S at the (20-21)[1-210] symmetric tilt grain boundary in hcp Ru, 1.39 solute atoms per nm² by RPBE (remark: the same calculation in r2SCAN missed its lab check) → ΔE_seg of the lowest-energy segregation site vs. the most stable bulk Ru site (negative = favourable) -1.43 eV